formula	system	theory	remark	result
additional W atom in organosilicate glass (SiCOH) containing one CH3 group for every three Si	Fermi energy at midgap	DD-PBE0 on r2SCAN geometries	not checked against measurements; the glass is a bond-switching model; a higher charge may be more stable; no lower charge was tried; this method may prefer other sites	minimum-energy charge state q 1 e
an adatom of Cl on free-standing monolayer MoS2 (2H) under 2% biaxial compression	-	hybrid DFT (HSE06)	such sites, shapes and spins missed their lab check	total magnetic moment (spin only) in charge state +1 0.0 μ_B; nearest-neighbour Cl–S distance in charge state +1 1.99 Å; elevation of the chlorine atom above the sheet's outer plane of atoms with charge +1 1.89 Å; net Bader charge of Cl in the +1 charge state -0.13 e; total magnetic moment (spin only) in charge state 0 1 μ_B; nearest-neighbour Cl–S distance in charge state 0 2.45 Å